r²SCAN molecular dynamics gives a recoiling Al atom in Al2O3 (corundum structure, bonded to 6 O, 190-atom cell at 0 K, kicked along [1 -0.81 -0.19 -0.49], 39° from pointing at a bonded neighbour, on a line that passes 0.7 Å from the Al atom 3.1 Å ahead) a farthest excursion of the struck atom (after a recoil of 35.7 eV) of 2.35 Å, a farthest excursion of the struck atom (after a recoil of 42.8 eV) of 2.62 Å, a farthest excursion of the struck atom (after a recoil of 51.4 eV) of 3.16 Å, a farthest excursion of the struck atom (after a recoil of 56.3 eV) of 3.42 Å and a farthest excursion of the struck atom (after a recoil of 61.6 eV) of 3.80 Å.
r²SCAN on HSE06 geometries gives a Tiᵢ center in monoclinic HfO₂ (charge -1, spin 1/2, about C1 symmetry, nucleus: Ti with 6 O at 2.05 to 2.64 Å and 3 Hf at 2.51 to 2.79 Å, part of the defect and with the most spin) (remark: transition-metal guests' couplings missed their lab check; the orbital term is left out, and may be large; in a test radical the isotropic part was over 25% off the all-electron value) an axial ⁴⁷Ti hyperfine coupling b (A∥ = a + 2b) of -9.90 MHz.
CCSD(T)//ωB97X-D3(BJ) gives the WI₂⁺ + I + 2e⁻ channel in electron ionization of gaseous WI₃ (remark: not checked against measurements) a thermochemical threshold energy at 0 K of 10.62 eV.
r²SCAN+rVV10 gives wurtzite-type Al₀.₈₃Sc₀.₁₇N with indium substituted on 12.5% of the cation sites (no applied stress, one quasirandom Al₃₄Sc₈In₆N₄₈ supercell, single-domain homogeneous reversal by way of the h-BN-type structure) (remark: this method missed its lab check; real films switch at far lower fields) an intrinsic coercive field from the path's steepest slope (forward) of 23.5 MV/cm and an intrinsic coercive field from the path's steepest slope (backward) of 23.8 MV/cm.
PBEsol ΔSCF on HSE06 geometries predicts that an O atom (bonded to 2 Zn at 1.90 to 2.15 Å, 1 Ga at 2.04 Å and 1 In at 2.07 Å; 6.4 Å into the amorphous In3GaZn2O8 from the interface) in a stack of a-HfO₂ on a-In₃GaZn₂O₈ (remark: atoms' shifts narrowly missed their lab check; one small model of the interface) has a core-level O 1s binding-energy shift (relative to the mean line inside the amorphous In3GaZn2O8) of -0.33 eV, an initial-state part of the O 1s shift (relative to the mean line inside the amorphous In3GaZn2O8) of -0.28 eV and a final-state (screening) part of the O 1s shift (relative to the mean line inside the amorphous In3GaZn2O8) of -0.05 eV.
r2SCAN predicts that the antipolar Pbca phase of HfO₂ with Ca substituted on 3.12% of the cation sites and 1.56% of the O sites vacant for charge compensation (coherent with the (111) plane of the polar phase at +3% biaxial strain, in its own most stable orientation, one SQS supercell (Hf₃₁CaO₆₃)) (remark: not checked against measurements) has a shortest edge of the pseudocubic cell of 5.097 Å, a middle edge of the pseudocubic cell of 5.134 Å and a longest edge of the pseudocubic cell of 5.308 Å.
LAK on r²SCAN geometries predicts that a Ga atom (bonded to 5 O at 1.82 to 2.19 Å) in a-In-Ga-O (cation ratio In:Ga = 2:1) (undefected host, quenched structure no. 1) (remark: such values missed their lab check; a learned potential made the glass) has a quadrupole coupling C_Q of ⁷¹Ga of 24.8 MHz.
DD-PBE0 on HSE06 geometries predicts that interstitial Fe in 4H-SiC in P63mc (4H polytype, charge 0, spin 1, about C3v symmetry, nucleus: C with 1 Fe at 1.83 Å and 4 Si at 1.84 to 2.05 Å, 1.83 Å from the atom with the most spin) has an isotropic ¹³C hyperfine coupling a of -2.77 MHz, an axial ¹³C hyperfine coupling b (A∥ = a + 2b) of -4.78 MHz and a net spin on the atom (in its Voronoi cell) of 0.264 electrons.
r²SCAN-D4/SMD//B3LYP-D4 predicts that NH₃-mediated Si–O bond scission in the SiO₂ model cluster SiF₃-OSi(OH)₃ in water (1 M etchant, 3 more waters treated explicitly, associative channel) (remark: this method missed its lab check) has a Gibbs energy barrier at 25 °C (largest rise from the reactants or any minimum reached first, even off the path) of 73.2 kJ/mol and a log10 of the Eyring rate per bond in s⁻¹ (25 °C, 1 mol/L of etchant) of 0.0.
r2SCAN gives Hf₀.₅Zr₀.₅O₂ in the monoclinic P21/c phase with cation-site fractions of 6.25% La and 3.12% Si and a compensating O-site vacancy fraction of 1.56% (fully relaxed Zr₁₅Hf₁₄La₂SiO₆₃ supercell, one special quasi-random structure) (remark: not checked against measurements) a mean optical permittivity of 4.58.
PBEsol gives a single Ir adatom on β-Si3N4(0001) with 6.0 Si-H and 6.0 NH per nm² (surface reaction allowed) (remark: the same calculation in r2SCAN+rVV10 missed its lab check; it reacts with the surface, and a lower structure may well be missing) a binding energy against the free atom (positive if bound) of 4.67 eV.
r2SCAN predicts that a Ni_Ti center in anatase TiO₂ in I4₁/amd, tetragonal (charge-state-specific ground-state geometry) (remark: the supercell may bias an open shell's anisotropy; not checked against measurements) has a lowest principal value of the elastic dipole (positive if it expands the crystal) (charge -1, Fermi level at the valence band top) of -5.2 eV, a middle principal value of the elastic dipole (positive if it expands the crystal) (charge -1, Fermi level at the valence band top) of 1.2 eV and a highest principal value of the elastic dipole (positive if it expands the crystal) (charge -1, Fermi level at the valence band top) of 1.2 eV.
ωB97M-V without VV10//ωB97X-D3(BJ) gives gaseous InF3(py) (name: trifluoro(pyridine)indium) (remark: not checked against measurements) a mean static electronic polarizability of 13.8 Å³.
ωB97M-V//ωB97X-D3(BJ) gives dissociative electron attachment to gas-phase AlCl₂(NH₂) producing AlCl₂⁻ and NH₂ (remark: not checked against measurements) a thermochemical threshold energy at 0 K of 2.21 eV.
transition-state theory with Eckart tunneling on r²SCAN-D4//ωB97X-D3(BJ) gives the gas-phase silylation SiH2Cl2 + Si2Cl6 → SiH2ClSiCl3 + SiCl4 (remark: not checked against measurements) a log10 of the rate constant in cm³ molecule⁻¹ s⁻¹ (100 °C, high-pressure limit) of -52.0, a log10 of the rate constant in cm³ molecule⁻¹ s⁻¹ (200 °C, high-pressure limit) of -44.2, a log10 of the rate constant in cm³ molecule⁻¹ s⁻¹ (300 °C, high-pressure limit) of -39.1 and a log10 of the rate constant in cm³ molecule⁻¹ s⁻¹ (400 °C, high-pressure limit) of -35.5.
r²SCAN+rVV10 gives the band of the O-H stretch of OH bonded to Si (2 modes per cell) at the reacting site before the step O-H* + SiH2I2 → O-SiH2I* + HI on α-cristobalite SiO₂(101) with a single-silanol density of 4.9 nm⁻² (computational cell 1.6 nm² in area) (remark: such values missed their lab check in r2SCAN+rVV10) a harmonic wavenumber (intensity-weighted mean) of 3773 cm-1, an anharmonic wavenumber (Morse estimate) of 3582 cm-1 and a harmonic wavenumber with D in place of H of 2747 cm-1.